Within our DFT code (r2SCAN), In-doped GeSi (25% Si, [In] = 10^19.45 cm⁻³) grown at 425 °C is found to have a log10 p (cm^-3) of 19.45 and an acceptor transition level relative to the VBM of 0.0328 eV. Within VASP (PBEsol), WS₂ with 10^20 niobium dopant atoms per cubic centimetre, synthesized at 900 °C with the anion share set to 0.75 is found to have a log10 p (cm^-3) of 20.00, a base-10 logarithm of the equilibrium solubility in cm⁻³ of 20.78 and a supersaturation of the dopant of -0.472 eV. Within HSE (33% exact exchange) defect energies in mass action, GaAs, doped with 10^17.85 cm⁻³ Ge, grown at 1000 °C with anion share 0 and 10^−3.5 bar of hydrogen, annealed at 350 °C is found to have a log10 p (cm^-3) of 17.67 and a decimal logarithm of the compensation charge density in cm⁻³ of 13.89. 650 °C-grown WS₂ + 20% MoS₂ alloy (anion share 0.75, Nb dopant at 10^17.4 atoms/cm³) was studied in VASP (PBEsol), where its log10 p (cm^-3) equals 17.12, its acceptor transition level relative to the VBM equals 0.107 eV and its supersaturation of the dopant equals -1.17 eV. Within our DFT code (r2SCAN), BP grown in a hydrogen ambient (10^−1 bar, 1100 °C, anion share 0.5) with Be at a doping level of 10^18 cm⁻³ and given a post-growth anneal at 700 °C is found to have a log10 p (cm^-3) of 17.82, an acceptor transition level relative to the VBM of 0.0727 eV, a base-10 logarithm of the equilibrium solubility in cm⁻³ of 19.13 and a supersaturation of the dopant of -0.437 eV. Within VASP (PBEsol), GaSb with 10^20.18 zinc dopant atoms per cubic centimetre, synthesized at 700 °C with the anion share set to 0.6 is found to have a log10 p (cm^-3) of 20.18, an acceptor transition level relative to the VBM of 0.0105 eV and a supersaturation of the dopant of -0.399 eV. GaSe with 10^17.6 zinc dopant atoms per cubic centimetre, synthesized at 800 °C with the anion share set to 1 was studied in VASP (PBEsol with hybrid band edges), where its log10 p (cm^-3) equals 15.61 and its supersaturation of the dopant equals -0.0368 eV. Within HSE (33% exact exchange) defect energies in mass action, ZnTe grown in a hydrogen ambient (10^0 bar, 1000 °C, anion share 0.2) with P at a doping level of 10^19.6 cm⁻³ and given a post-growth anneal at 400 °C is found to have a log10 p (cm^-3) of 19.56, a decimal logarithm of the compensation charge density in cm⁻³ of 18.34, a base-10 logarithm of the equilibrium solubility in cm⁻³ of 19.72 and a supersaturation of the dopant of -0.0572 eV. Within VASP (PBEsol), GaAs:C ([C] = 10^15.5 cm⁻³, growth temperature 550 °C, anion share 0.6) is found to have a log10 p (cm^-3) of 16.42 and a supersaturation of the dopant of 0.891 eV. GaAs with 10^18.6 zinc dopant atoms per cubic centimetre, synthesized at 700 °C with the anion share set to 0.8 was studied in VASP (PBEsol with hybrid band edges), where its log10 p (cm^-3) equals 18.60, its decimal logarithm of the compensation charge density in cm⁻³ equals 16.18 and its supersaturation of the dopant equals -0.536 eV. diamond (C) doped with boron to 10^19 cm⁻³ at a growth temperature of 1700 °C was studied in our DFT code (r2SCAN), where its log10 p (cm^-3) equals 17.80 and its supersaturation of the dopant equals -1.06 eV. Within VASP (PBEsol with hybrid band edges), CuI with 10^15.1 lithium dopant atoms per cubic centimetre, synthesized at 280 °C with the anion share set to 0.86 is found to have a log10 p (cm^-3) of 19.09, an acceptor transition level relative to the VBM of 0.150 eV, a decimal logarithm of the compensation charge density in cm⁻³ of 17.33, a base-10 logarithm of the equilibrium solubility in cm⁻³ of 21.33 and a supersaturation of the dopant of -0.684 eV. Within our DFT code (r2SCAN), nitrogen-doped ZnS containing 50 mol% ZnSe, with a dopant concentration of 10^17.25 cm⁻³, after growth in 10^0 bar of hydrogen at 1000 °C and anion share 0 (remark: hydrogen from H2 or its compound with the anion, whichever gives it the lower chemical potential) is found to have a log10 p (cm^-3) of 17.02, a base-10 logarithm of the equilibrium solubility in cm⁻³ of 19.55 and a supersaturation of the dopant of -0.785 eV. Within VASP (PBEsol with hybrid band edges), 4H-SiC, doped with 10^17.9 cm⁻³ Al, grown at 1900 °C with anion share 1 and 10^−1 bar of hydrogen (remark: hydrogen from H2 or its compound with the anion, whichever gives it the lower chemical potential) is found to have a log10 p (cm^-3) of 15.82, a decimal logarithm of the compensation charge density in cm⁻³ of 14.13 and a supersaturation of the dopant of -1.47 eV. Within HSE (33% exact exchange) defect energies in mass action, 350 °C-grown CuI + 20% CuBr alloy (anion share 0.66, S dopant at 10^16.5 atoms/cm³) is found to have a log10 p (cm^-3) of 19.42, a decimal logarithm of the compensation charge density in cm⁻³ of 14.49, a base-10 logarithm of the equilibrium solubility in cm⁻³ of 18.76 and a supersaturation of the dopant of -0.281 eV. ZnSe with 50% ZnTe, doped with 10^18 cm⁻³ P, grown at 600 °C with anion share 0.5 was studied in our DFT code (r2SCAN), where its log10 p (cm^-3) equals 17.66, its acceptor transition level relative to the VBM equals 0.0924 eV, its base-10 logarithm of the equilibrium solubility in cm⁻³ equals 18.44 and its supersaturation of the dopant equals -0.143 eV. Within HSE (33% exact exchange) defect energies in mass action, SnS with 10^18.25 sodium dopant atoms per cubic centimetre, synthesized at 300 °C with the anion share set to 1 is found to have a log10 p (cm^-3) of 18.34 and a supersaturation of the dopant of -0.167 eV. Within HSE (33% exact exchange) defect energies in mass action, a solid solution of 36 mol% MgTe in ZnTe, P-doped at a level of 10^18.5 cm⁻³, grown under hydrogen (10^−1 bar, 830 °C, anion share 0.67) and thermally annealed at 450 °C is found to have a log10 p (cm^-3) of 17.28. Within VASP (PBEsol with hybrid band edges), Ga-doped GeSi (50% Si, [Ga] = 10^20.3 cm⁻³) grown at 750 °C is found to have a log10 p (cm^-3) of 20.30, a decimal logarithm of the compensation charge density in cm⁻³ of 16.39, a base-10 logarithm of the equilibrium solubility in cm⁻³ of 19.98 and a supersaturation of the dopant of 0.157 eV. GaP with 10^17 cadmium dopant atoms per cubic centimetre, synthesized at 900 °C with the anion share set to 0 was studied in our DFT code (r2SCAN), where its log10 p (cm^-3) equals 16.96, its acceptor transition level relative to the VBM equals 0.0561 eV, its base-10 logarithm of the equilibrium solubility in cm⁻³ equals 17.84 and its supersaturation of the dopant equals -0.266 eV. Within our DFT code (r2SCAN), Al-doped Si (10^18.15 cm⁻³) grown at 1200 °C is found to have a log10 p (cm^-3) of 18.07, a base-10 logarithm of the equilibrium solubility in cm⁻³ of 19.92 and a supersaturation of the dopant of -0.652 eV. MoS₂ with 10^16.65 tantalum dopant atoms per cubic centimetre, synthesized at 400 °C with the anion share set to 0 was studied in VASP (PBEsol with hybrid band edges), where its log10 p (cm^-3) equals 16.09, its base-10 logarithm of the equilibrium solubility in cm⁻³ equals 20.28 and its supersaturation of the dopant equals -0.820 eV. Within VASP (PBEsol), BAs, doped with 10^19 cm⁻³ Be, grown at 800 °C with anion share 0.5 is found to have a log10 p (cm^-3) of 19.00, a base-10 logarithm of the equilibrium solubility in cm⁻³ of 19.67 and a supersaturation of the dopant of -0.284 eV. Within our DFT code (r2SCAN), SnO with 10^18.8 sodium dopant atoms per cubic centimetre, synthesized at 550 °C with the anion share set to 1 is found to have a log10 p (cm^-3) of 19.38, an acceptor transition level relative to the VBM of 0.0606 eV, a base-10 logarithm of the equilibrium solubility in cm⁻³ of 19.84 and a supersaturation of the dopant of -0.255 eV. Within HSE (33% exact exchange) defect energies in mass action, InP with 10^18.4 magnesium dopant atoms per cubic centimetre, synthesized at 1000 °C with the anion share set to 0.7 is found to have a log10 p (cm^-3) of 18.21 and a decimal logarithm of the compensation charge density in cm⁻³ of 17.48. ZnTe, doped with 10^17 cm⁻³ As, grown at 800 °C with anion share 0.4 was studied in VASP (PBEsol with hybrid band edges), where its log10 p (cm^-3) equals 16.99, its decimal logarithm of the compensation charge density in cm⁻³ equals 13.22, its base-10 logarithm of the equilibrium solubility in cm⁻³ equals 18.94 and its supersaturation of the dopant equals -0.818 eV. 700 °C-grown GaSb + 12% AlSb alloy (anion share 1, Mg dopant at 10^19.8 atoms/cm³) was studied in VASP (PBEsol with hybrid band edges), where its log10 p (cm^-3) equals 19.75, its base-10 logarithm of the equilibrium solubility in cm⁻³ equals 19.47 and its supersaturation of the dopant equals 0.130 eV. GaSb with 10^20.5 beryllium dopant atoms per cubic centimetre, synthesized at 700 °C with the anion share set to 0.7 was studied in our DFT code (r2SCAN), where its log10 p (cm^-3) equals 20.50 and its base-10 logarithm of the equilibrium solubility in cm⁻³ equals 20.52. SnSe with 10^19.3 sodium dopant atoms per cubic centimetre, synthesized at 300 °C with the anion share set to 1 was studied in VASP (PBEsol with hybrid band edges), where its log10 p (cm^-3) equals 19.30, its decimal logarithm of the compensation charge density in cm⁻³ equals 13.35 and its supersaturation of the dopant equals -0.0295 eV. GaP with 10^17.1 beryllium dopant atoms per cubic centimetre, synthesized at 750 °C with the anion share set to 0.4 was studied in our DFT code (r2SCAN), where its log10 p (cm^-3) equals 17.07 and its supersaturation of the dopant equals -1.10 eV. GaAs grown in a hydrogen ambient (10^−1 bar, 550 °C, anion share 0.7) with Be at a doping level of 10^19.2 cm⁻³ and given a post-growth anneal at 400 °C was studied in VASP (PBEsol), where its log10 p (cm^-3) equals 19.20, its acceptor transition level relative to the VBM equals 0.0202 eV, its decimal logarithm of the compensation charge density in cm⁻³ equals 12.76 and its supersaturation of the dopant equals -0.578 eV. Within our DFT code (r2SCAN), CuGaO₂:Mg ([Mg] = 10^20.15 cm⁻³, growth temperature 890 °C, anion share 0.6, Cu share 1) is found to have a log10 p (cm^-3) of 19.71, a decimal logarithm of the compensation charge density in cm⁻³ of 14.34 and a supersaturation of the dopant of -0.683 eV.